Computed values

With r2SCAN, we obtain for Y2Ni3Ge4 (Cmce) a plasma frequency of 3.19 eV, an rms electron group velocity at E_F of 3.52 ×10⁵ m/s, an interconnect figure of merit ρλ of 18.5 ×10⁻¹⁶ Ω m², a lowest plasma frequency ω_p of 3.13 eV, a maximum Drude plasma frequency of 3.26 eV and a ρλ product along the best axis of 17.2 ×10⁻¹⁶ Ω m².

With r2SCAN+U, we obtain for rhombohedral AgV(SO₄)₂ (R3̄, no. 148) a vanadium site moment of 1.58 μB.